Calculated properties

Formula  Space group  Case  Functional  Remark  Result
gaseous Te(NH2)(OtBu)  -  name: amido(tert-butoxo)tellurium  ωB97M-V without VV10//ωB97X-D3(BJ)  not checked against measurements  mean static electronic polarizability 15.4 Å³
rhombohedral LaAlO3  R-3c  N on O's site next to Sr on La's site, charge +2, atom: N with 2 O at 1.46 to 1.52 Å, 1 Al at 1.83 Å, 1 La at 2.40 Å and 1 Sr at 2.64 Å, part of the defect  DFT (r2SCAN)  -  Bader charge of N (ground state) -0.43 e
interstitial O near the interfaces of HfO2 on an interfacial SiO2 layer on Si(001)  -  0.1 Å into the amorphous SiO2 from interface 2, the first interface of SiO2 with HfO2, bonded to 1 Hf + 1 O + 1 Si at charge 0, bonded to 1 Hf + 1 Si at charge -2  TASK  one site in one model; the defect moves or rebonds away from this site; its depth differs with its charge; the same calculation in HSE06 missed its lab check  effective correlation energy U (charge -1) -2.88 eV
cubic CoSi2  Fm-3m  Be in solid solution, chemical potentials bounded by the elemental phases or spontaneous vacancy formation, competing compounds not considered  DFT (r2SCAN)  this method missed its lab check; this route is in doubt  equilibrium activation energy of diffusion by Si vacancies, from its most stable site (Co-rich) 3.38 eV; equilibrium activation energy of diffusion by Si vacancies, from its most stable site (Si-rich) 5.15 eV
clean Mo(110)  -  Cl atom (bonded to Si, and to Mo of the surface; one of 2 alike) of intact adsorbed SiMeCl3, adsorbate coverage of 0.89 per nm²  PBEsol ΔSCF on r2SCAN+rVV10 geometries  its lab check passed, but had no case like this; at best metastable, as a reacted form is lower  core-level Cl 2p3/2 binding energy (from the Fermi level, calibrated to one measured line) 200.52 eV
hydroxyl-covered wurtzite-type ZnO(0001) bearing 5.6 bridge-bonded OH groups per square nanometer  -  F atom (in ClF2; bonded to Cl, and to Zn of the surface) of reacted ClF3 (split into ClF2 (on O and Zn) and F (on Zn)), adsorbate coverage of 0.92 per nm²  r2SCAN ΔSCF on r2SCAN+rVV10 geometries  its lab check passed, but had no case like this; the slab has an unscreened polarization field; the slab's own field lowers the top's lines by roughly 0.2 eV against the substrate's; other products may be lower; less sure, as electrons probably drifted into a level that the hole pulls down  core-level F 1s binding energy (from the vacuum level of the adsorbate-free surface, calibrated to one measured line) 687.48 eV
cubic RuSi  Pm-3m  under uniaxial tension along [221], all other stress components relaxed  DFT (r2SCAN)  past the first instability in r2SCAN  distance between the Ru-Si neighbours that the load stretches most (at 22.5% tensile strain) 3.111 Å; distance between the Ru-Si neighbours that the load stretches most (at 25% tensile strain) 3.179 Å; distance between the Ru-Si neighbours that the load stretches most (at 27.5% tensile strain) 3.248 Å; distance between the Ru-Si neighbours that the load stretches most (at 30% tensile strain) 3.315 Å
zinc-blende InP  F-43m  P_In–Cd_In center, charge +1, Cs symmetry, local vibrational mode: the 2nd highest of 9 found about its light atoms  DFT (r2SCAN)  further local modes may be missing  harmonic wavenumber 377 cm-1; harmonic wavenumber (64-site cell, one k-point) 376 cm-1
sixfold-coordinated site on the α-AlF3 (01-12) surface  -  reaction Al(Me2amd)2* + F* + H(Me2amd)(g) → Al(Me2amd)3* + HF(g) (Me2amd = N,N'-dimethylacetamidinate) at a top Al atom (originally bonded to 6 F), lateral cell area of 1.92 nm²  r2SCAN+rVV10  not checked against measurements; a state may be metastable  reaction energy of the ligand's uptake 1.49 eV
2H-AlN  -  V_Al–Zn_Al center, total magnetic moment 2 μB for q = -2 and 1 μB for q = -3, metastable configuration at q = -3  hybrid DFT (HSE06)  the pair isn't bound at some charges; such energies were too low in their lab check  vertical emission energy if radiative (electron capture at charge -2) 1.86 eV; vertical photoionization energy (electron release from charge -3) 3.33 eV; vertical emission energy if radiative (hole capture at charge -3) 2.26 eV; vertical photoionization energy (hole release from charge -2) 3.74 eV
hydroxylated anatase TiO2(001), with 4.7 terminal OH per nm²  -  Ti atom (in Br3Ti; bonded to 3 Br, and to 2 O of the surface) of the adsorbed product of the step O-H* + TiBr4 → O-TiBr3* + HBr, coverage 0.78 per nm²  PBEsol ΔSCF on r2SCAN+rVV10 geometries  its lab check passed, but had no case like this; the real surface's full reconstruction is left out; the product may have lower forms; less sure for a transition metal in a compound  core-level Ti 2p3/2 binding-energy shift (relative to the substrate's own line) -0.43 eV
N vacancy plus H close to the interface between Al2O3 and the (0001) face of GaN  -  d = 1.5 Å into GaN, interface 1: Ga-polar GaN(0001)/Al2O3  hybrid DFT (HSE06)  one site in one model; the passivant doesn't stay bonded at the defect; its depth differs with its charge  net spin moment (charge state +2) 0.00 μB; length of the H atom's shortest bond, to O (charge state +2) 0.968 Å; intrinsic atomic orbital (IAO) charge of the H atom (charge state +2) 0.41 e
baddeleyite-type HfO2  -  S_O–C_O center, charge +1, spin 1/2, on the O site with 3 Hf at a mean 2.08 Å and the O site with 3 Hf at a mean 2.08 Å, about C1 symmetry, nucleus: Hf with 6 O at 2.03 to 2.27 Å, 1 C at 2.25 Å and 1 S at 3.22 Å, 2.25 Å from the atom with the most spin  hybrid DFT (HSE06)  the isotropic part lacks core polarization  isotropic ¹⁷⁷Hf hyperfine coupling a 18.0 MHz; axial ¹⁷⁷Hf hyperfine coupling b (A∥ = a + 2b) 3.13 MHz
clean GaN(10-10)  -  Si atom (in H2ISi; bonded to 2 H and I, and to N of the surface) of reacted SiH2I2 (split into H2ISi (on Ga and N) and I (on Ga)), adsorbate coverage of 1.01 per nm²  r2SCAN+rVV10  other products may be lower  bond length Si-H 1.47 Å; bond length Si-I 2.60 Å; bond length Si-N (to the surface) 1.74 Å; height above the adsorbate-free surface's top heavy atom 1.9 Å
bixbyite In2O3  -  Sn_In–C_O center, C1-symmetric defect with net charge 0  PBEsol at r2SCAN's lattice  -  bond length C-Sn (at the defect) 2.119 Å
antipolar Pbca phase of Hf0.5Zr0.5O2 with Ho substituted on 18.8% of the cation sites and 4.69% of the O sites vacant for charge compensation  -  zero external stress, random alloy modelled by one Hf13Zr13Ho6O61 SQS  HSE06 on r2SCAN+rVV10 geometries  not checked against measurements; the polar phase is strongly distorted; a more distorted form of the stress-free polar phase is lower; the antipolar phase is strongly distorted; a more distorted form of the stress-free antipolar phase is lower  energy relative to the polar Pca21 phase -19.3 meV per formula unit
interfacial B in the coincidence cell of Cu(111) on Ta-terminated trigonal Ta2N(0001)  -  area per solute 0.72 nm², supercell with 13:9 surface cells, rotation angle 13.9°, in-plane strains in Ta2N of -1.2% and -1.2%  DFT (r2SCAN)  not checked against measurements; an idealized interface, with no sites tried inside the Ta2N; the conductor would break within itself first  free-surface segregation energy from an interstitial site in bulk Cu (negative if bound) (solute on the Cu fracture surface) -0.34 eV
clean InAs(110)  -  surface As atom (bonded to 3 In, and to Si of the adsorbate; 0.3 Å below the adsorbate-free surface's top heavy atom) beside the adsorbed product of the step SiMe3(NMe2) → SiMe3* + NMe2*, adsorbate coverage of 0.64 per nm²  r2SCAN ΔSCF on r2SCAN+rVV10 geometries  its lab check passed, but had no case like this; its calibration, in a metal, may not carry over; the product may have lower forms  core-level As 3d5/2 binding energy (from the vacuum level of the adsorbate-free surface, calibrated to one measured line) 45.54 eV
amorphous gallium zinc oxide with an atomic Ga:Zn ratio of 2:1  -  O atom (bonded to 2 Ga and 1 Zn; 2.88 Å from the defect) at interstitial H (charge -1; as H on metal; nearest metals Zn at 1.7 Å, Zn at 1.7 Å, Ga at 2.5 Å, Ga at 3.1 Å and Ga at 3.3 Å)  HSE06 on r2SCAN geometries  such values missed their lab check; a learned potential made the glass; usually not the lowest form at this charge; includes a lasting rearrangement of the glass; the sign means little, as η is near 1  quadrupole coupling C_Q of ¹⁷O 6.64 MHz
Si3H8 adsorbed on Si-terminated IrSi(011) (axes b < a < c) precovered with 2.5 CH2CHCH2 per nm²  -  simulation cell of 1.57 nm² in the surface plane  rev-vdW-DF2  this method missed its lab check on clean surfaces; it may split as it lands  adsorption energy (negative if bound) -0.44 eV
orthorhombic (Pca2_1) Hf0.5Zr0.5O2(001) ferroelectric capacitor with N-terminated TiN(111) electrodes at zero bias  -  d = 8 cation planes, ordered cation sublattice, B1-phase TiN strained to be commensurate with the film, one domain, abrupt junctions, P referred to the cubic fluorite parent phase  PBEsol on r2SCAN+rVV10 geometries  the same calculation in r2SCAN+rVV10 missed its lab check; an electrode reconstructed; includes any change in the interface's bonding  change in the electron barrier on polarization switching (pointing away from the electrode minus toward it) -1.44 eV
clean MgO(100) surface  -  ordered monolayer of the amine C6H7N (R-NH2 → RNH2*, R = phenyl), 4.55 molecules/nm², 2 per cell  BEEF-vdW on rev-vdW-DF2 geometries  not checked against measurements; not every molecule is bonded to the surface  reaction energy per molecule (from the uncoated surface and the gas, negative if favourable) -0.56 eV
Si3H8* → SiH3SiH2* + SiH3* on tetragonal MoSi2(112) (Si-terminated) with 1.8 C6H6/nm² preadsorbed  -  simulation cell of 1.65 nm² in the surface plane  harmonic transition-state theory on RPBE//rev-vdW-DF2  only an estimate, as no saddle converged; the reactant is unbound in this method, so this means little  log10 of the forward rate constant in s⁻¹ (200 °C) 2.8; log10 of the forward rate constant in s⁻¹ (300 °C) 4.3; log10 of the forward rate constant in s⁻¹ (400 °C) 5.4
monoclinic ZrO2  P21/c  Hf on Zr's site next to Mg on Zr's site, charge -1, spin 1/2, about C1 symmetry, nucleus: Zr with 7 O at 2.05 to 2.26 Å, 4.73 Å from the atom with the most spin  PBEsol on HSE06 geometries  this charge is never the stable one; the isotropic part lacks core polarization  axial ⁹¹Zr hyperfine coupling b (A∥ = a + 2b) -0.96 MHz
Ge(111) with every top Ge atom bearing a single H  -  etch step I(g) → I (on the site's own Ge), with none of the surface's bonds parted (the first reaction of I• near the Ge-Ge back bond of (*Ge)3GeI), lateral cell area of 1.25 nm²  r2SCAN+rVV10  without the halogen atom's spin-orbit coupling  zero-point correction to the adsorption energy before reaction 0.01 eV
Si–O bond cleavage in SiF3-OSi(OH)3 (a cluster model of SiO2) by H3PO4 in aqueous solution  -  plus 4 explicit H2O, etchant conc. 1 M, proceeding associatively  PBE0-D3(BJ)/SMD//B3LYP-D4  this method missed its lab check  Gibbs energy of the third intermediate relative to the separated reactants (adduct, 25 °C) 25.7 kJ/mol; Gibbs energy of the fourth intermediate relative to the separated reactants (adduct, 25 °C) 40.0 kJ/mol; Gibbs energy of the product complex relative to the separated reactants (25 °C) 16.1 kJ/mol
amorphous InGaZnO_x (In/Ga/Zn molar ratio 1/2/1)  -  In atom (neighbours O at 2.04, 2.12, 2.15, 2.16, 2.21 and 2.61 Å; nearest metal Ga at 3.03 Å; 4.93 Å from the defect) at an O vacancy holding one H (charge 0; as H on metal; the missing O was bonded to 2 Ga and 1 Zn; nearest metals Zn at 1.7 Å, Ga at 1.9 Å, Ga at 1.9 Å, Ga at 3.1 Å and Zn at 3.3 Å)  DFT (r2SCAN)  a learned potential made the glass; it may ionize in a larger cell; this form is never the stable one in HSE06  net s spin on the atom (in its PAW sphere) 0.008 electrons; net p spin on the atom (in its PAW sphere) 0.003 electrons; net d spin on the atom (in its PAW sphere) 0.001 electrons
(101) face of low cristobalite (SiO2) bearing 4.9 F atoms per nm²  -  etch step (*O)3SiF + CF3(g) → (*O)2SiF(CF3) + *O• (CF3• breaking the Si-O back bond, from the Si side), periodic slab with a lateral area of 1.63 nm²  r2SCAN+rVV10  -  zero-point correction to the activation barrier (from the adsorbed state) -0.04 eV; zero-point correction to the transition-state energy (relative to the separated reactants) -0.03 eV; zero-point correction to the adsorption energy before reaction 0.01 eV; zero-point correction to the reaction energy (from the separated reactants to the product) -0.01 eV
gaseous Ti(NHMe)(NMe2)3  -  name: tris(dimethylamido)(methylamido)titanium  binary-encounter-Bethe (BEB) theory on Hartree-Fock orbitals with an ωB97M-V threshold  not checked against measurements  total electron-impact ionization cross section at 50 eV 29.9 Å²; total electron-impact ionization cross section at 70 eV 32.0 Å²; total electron-impact ionization cross section at 100 eV 31.4 Å²; total electron-impact ionization cross section at 200 eV 25.2 Å²; total electron-impact ionization cross section at 500 eV 14.9 Å²; total electron-impact ionization cross section at 1000 eV 9.04 Å²
CO-substituted 1T-SnS2 single layer, CO on the S sublattice, free-standing  -  -  rev-vdW-DF2  not checked against measurements  formation energy when neutral (from graphite, O2 gas and α-S) 0.45 eV
boron nitride  F4̄3m  Cu on the B site, charge -1, spin 1/2, about Cs symmetry, nucleus: N with 3 B at 1.49 to 1.51 Å and 1 Cu at 1.81 Å, 1.81 Å from the atom with the most spin, mean of 2 alike  DD-PBE0 on HSE06 geometries  -  isotropic ¹⁴N hyperfine coupling a 5.97 MHz; axial ¹⁴N hyperfine coupling b (A∥ = a + 2b) 4.95 MHz; quadrupole coupling eQVzz/h of ¹⁴N -1.81 MHz; net spin on the atom (in its Voronoi cell) 0.075 electrons
shorted Hf0.5Zr0.5O2 FeCAP (Pca21 phase, (001) orientation) with TaC(110) on both sides  -  d = 8 cation planes, ordered cation sublattice, B1-phase TaC strained to be commensurate with the film, one domain, abrupt junctions, P referred to the cubic fluorite parent phase  RPBE on r2SCAN+rVV10 geometries  not checked against measurements  out-of-plane electric field in the film (negative if it opposes the polarization) -6.3 MV/cm